Calculated properties

We ran DFT-PBE on a (100)-oriented NbW2Si6 surface [C2/m, #12] (thickness t = 11.9 Å) and found that its mean distance to the closest neighbouring atom is 2.527 angstrom, its extent of the slab's atomic coordinates along the surface normal is 11.51 angstrom and its shortest interatomic distance is 2.332 angstrom.
When YScAl4N6 [Pm, #6] is calculated with mBJ, the conduction-band effective mass is 0.45 m₀.
When a (110)-oriented NiCu3 surface [Pmmm, #47] (thickness t = 6.2 Å) is calculated with MEAM (force field), the E_surf is 1.24 J/m².
When a neutral carbon vacancy (site 2 of 6) in Ti2Ta2NbVC6 [Amm2, #38] (24 atoms per supercell) is calculated with DFT (r2SCAN), the mean radial shift ⟨Δr⟩ of the defect's first neighbours (negative if inward) is 0.109 angstrom and the largest host-atom relaxation distance is 0.155 angstrom.
When an isolated sheet of Si2AsP is calculated with PBE+D3(BJ) (remark: doubtful: it includes the strain energy of another functional's geometry), the E_mix (reference: SiP and SiAs sheets of the same type) is 4.255 meV/atom.
When germanium on the titanium site in rutile TiO2 [P42/mnm, #136] (sublattice concentration 1/8) is calculated with hybrid DFT (HSE06), the computed widest DOS gap near the Fermi level E_F is 3.305 eV and the computed HOMO-LUMO gap is 3.305 eV. In the lab, undoped TiO2 (rutile, P42/mnm) shows a band gap of 3.0 eV (direct).
We ran DFT-PBE on Sb4SeSTe4 [Pm, #6] and found that its conduction-band effective mass is 0.16 m₀.
We ran WC on a (10-10) film of AgTiGe (about 12 Å thick (on the ordered crystal's own axes), with Tl for the outermost Ag) and found that its magnetization M is 0.04 Bohr magnetons per atom.
We ran DFT-PBE on a (10-10)-oriented Ta2NbN3 surface [P-62c, #190] (thickness t = 4.5 Å) and found that its mean distance to the closest neighbouring atom is 2.004 angstrom, its extent of the slab's atomic coordinates along the surface normal is 3.425 angstrom and its shortest interatomic distance is 1.972 angstrom.
When gallium on the lead site in PbSnSTe [R3m, #160] (sublattice concentration 1/7) is calculated with PET-MAD-S 1.6 (machine-learned potential), the substitutional energy is 0.66 eV.
We ran PET-OMAD-S (machine-learned potential) on ScIn3N4 [Pm-3m] and found that its average volume per atom is 12.3 Å^3/atom.
We ran DFT-PBEsol on a (11-20)-oriented hexagonal La2O3 surface (thickness t = 3.9 Å) and found that its mean distance to the closest neighbouring atom is 2.232 angstrom, its extent of the slab's atomic coordinates along the surface normal is 1.990 angstrom and its shortest interatomic distance is 2.211 angstrom.
We ran DFT-PBEsol on a (10-10)-oriented InGaAl2O6 surface [P-3m1, #164] (thickness t = 8.2 Å) and found that its mean distance to the closest neighbouring atom is 1.882 angstrom, its extent of the slab's atomic coordinates along the surface normal is 7.742 angstrom and its shortest interatomic distance is 1.730 angstrom.
We ran PBE+D3(BJ) on an isolated sheet of BiSbTe3 [Cm, #8] (2 layers thick) and found that its CBM depth below vacuum is 4.34 eV.
We ran PBE0@PBE on an isolated sheet of Sn3S4Se2 [C2/m, #12] (1-layer) and found that its CBM depth below vacuum is 4.67 eV.
When a (001)-oriented B20 CoSi surface (thickness t = 6.6 Å) is calculated with DFT-PBE (remark: doubtful: it includes the strain energy of another functional's geometry), the E_surf is 1.86 J/m².
We ran MS2 on the (100) surface of GaAl4P5 [I-4] (13.0 Å film) (remark: doubtful: it includes the strain energy of another functional's geometry) and found that its E_surf is 1.73 J/m².
We ran DFT (r2SCAN) on a (11-20)-oriented Si3Ge2Sn surface [P3m1, #156] (film thickness: 4.0 Å, termination: H) and found that its excess energy per unit surface area vs. the bulk and free H2 molecules is 0.192 J/m².
We ran DFT-PBE on a (110)-oriented L10 FePd surface (thickness t = 11.5 Å) and found that its magnetization M is 1.68 Bohr magnetons per atom.
When Cd2Ni5Zn5 [P-3m1, #164] is calculated with MACE-MPA-0 (machine-learned potential), the elastic constant C44 is 39.24 GPa and the ω_max(Γ) of the simulation cell is 321.4 cm^-1.
We ran DFT-PBEsol on a neutral tellurium antisite on the sulfur site in a sheet of Ga6Te3SeS2 (36 atoms per supercell) and found that its thickness between the outermost atoms is 5.201 angstrom, its mean radial shift ⟨Δr⟩ of the defect's first neighbours (negative if inward) is 0.102 angstrom and its largest host-atom relaxation distance is 0.126 angstrom.
When a (010)-oriented MgSn2O3 surface [P21/m, #11] (thickness t = 6.0 Å) is calculated with HSE06@PBE, the computed electronic band gap is 2.40 eV.
We ran DFT (r2SCAN) on a neutral oxygen vacancy in HfO2 [P42/nmc, #137] (24 atoms per supercell) and found that its largest host-atom relaxation distance is 0.075 angstrom.
We ran B3LYP on Te substituting for Se (site 2 of 2) in KSbSe2 [P2/c] (1 in 16) and found that its computed widest DOS gap near the Fermi level E_F is 2.269 eV and its computed HOMO-LUMO gap is 2.269 eV.